Computed values

[PBEsol on HSE06 geometries] SiO2 on 4H-SiC(11-20), O vacancy (charge +1; spin moment 1 μB; 0.6 Å into the amorphous SiO2 from the interface; nearest its centre are Si at 1.5 Å, Si at 1.6 Å and O at 2.2 Å) in a stack (remark: atoms' shifts narrowly missed their lab check; one small model of the interface): initial-state Si 2p binding-energy shift caused by the defect (one atom 2.8 Å from the defect's centre) = 0.51 eV, initial-state C 1s binding-energy shift caused by the defect (mean over 2 atoms 2.9 Å from the defect's centre) = 0.74 eV, initial-state O 1s binding-energy shift caused by the defect (one atom 3.0 Å from the defect's centre) = 0.51 eV, initial-state C 1s binding-energy shift caused by the defect (one atom 3.1 Å from the defect's centre) = 0.68 eV, initial-state C 1s binding-energy shift caused by the defect (one atom 3.4 Å from the defect's centre) = 0.80 eV, initial-state O 1s binding-energy shift caused by the defect (one atom 3.4 Å from the defect's centre) = 0.38 eV